Q: What does PBE0@PBE give for LiAgB2H8 (space group P3m1)?
A: The calculated direct band gap is 5.768 eV.

Task: estimate the PET-OMAD-S (machine-learned potential) result for Zn3GaPAs2 (space group P-6m2) (remark: without LO-TO splitting).
Answer: highest Γ-point phonon frequency 377 cm^-1